DFT results

Crystal  Space group  Case  Theory  Bader charge of Rh (at the transition state) [e]  Magnetic moment of Rh (at the transition state) [μB]  Relaxation volume (at the transition state) [Å³]  Shortest Rh-Si distance (at the transition state) [Å]  Shortest Rh-Mo distance (at the transition state) [Å]
MoSi2  I4/mmm  Rh diffusing by the vacancy mechanism, starting from Rh on Si's site and a vacancy of Si, whose lowest pair has Rh moved to Mo's site  r²SCAN  -0.71  0  2.9  2.44  2.57